Simulation summary

According to LDA, Mg10GdY (C2/m) has a magnetization M of 0.61 μB/atom.
According to LDA, tetragonal sodium titanium selenide NaTiSe2 (I-4m2) has a magnetization M of 0.15 μB/atom.
According to SCAN, monoclinic gold manganese oxide AuMnO2 (C2/m) (fixed AgMnO2 cell) has a magnetization M of 1.00 μB/atom.
At the vdW-DF-cx level, hexagonal V-Zn compound VZn3 (P63/mmc) shows a magnetization M of 0.20 μB/atom.
At the AM05 level, Mn2HgSeTe2 (Cm) (remark: not the ground state) shows a magnetization M of 1.67 μB/atom.
According to optB86b-vdW, hexagonal Mn-In compound MnIn (P6/mmm) (uniaxially strained by -2% along [11-20]) has a magnetization M of 1.51 μB/atom.
At the optB88-vdW level, L21 CrCo2Al (ε_biax = +2% in the (001) plane) shows a magnetization M of 0.75 μB/atom. Measurements on unstrained CrCo2Al (L2_1, Fm-3m) find a saturation moment per atom of 0.375 μB (polycrystal, annealed 1200 K, 24 h).
At the r2SCAN+SOC level, monoclinic bismuth ferrite (Pm) (remark: not the ground state) shows a magnetization M of 1.00 μB/atom. When BiFeO3 (perovskite) is measured, the saturation moment per atom is 0.01 μB (in a saturating field, 5 K, weak ferromagnetism of canted antiferromagnet, epitaxial film, SQUID magnetometry).
According to HSE06, cubic Mn-Ir compound Mn3Ir (Pm-3n) (remark: not the ground state) has a magnetization M of 3.42 μB/atom.
According to AM05, cubic Cr-Mn-Ga compound CrMn2Ga (Fm-3m) (remark: doubtful) has a magnetization M of 0.26 μB/atom.
According to r2SCAN+rVV10, tetragonal Cu-Ni-Co compound CuNi2Co3 (P4/mmm) (fixed PtNi2Co3 cell) has a magnetization M of 1.19 μB/atom.
According to HSE06, tetragonal Co-Cu-In compound Co2CuIn (P4/mmm) has a magnetization M of 0.93 μB/atom.
At the GGA-PBEsol level, Co3N (P6322) (+0.75% uniaxial strain along [0001]) shows a magnetization M of 0.62 μB/atom.
At the HISS level, tetragonal iron aluminum germanide Fe6AlGe (P4/mmm) (remark: doubtful: it relaxed to a cell whose proportions differ from the given one's by over 8%) shows a magnetization M of 2.24 μB/atom.
At the rVV10 level, triclinic CuAgTe4O10 (P-1) shows a magnetization M of 0.00 μB/atom.
According to vdW-DF-cx, tetragonal Ni-Zn-Cu compound NiZn4Cu2 (I4/mmm) (fixed NiAu4Cu2 cell) has a magnetization M of 0.00 μB/atom.